Calculated properties

| Formula | Symmetry | System | Functional | Result |
|---|---|---|---|---|
| NdAg8Zn4 | I4/mmm | (001) surface | r²SCAN | surface energy σ 1.08 J/m^2 |
| TiV6Ge | Pm-3 | (100) surface | r²SCAN | surface energy σ 2.45 J/m^2 |
| ScZr2N2 | Immm | (010) surface | r²SCAN | work function 3.06 eV |
| Sc4TiN5 | I4/mmm | - | r²SCAN | bulk elastic modulus 226 GPa |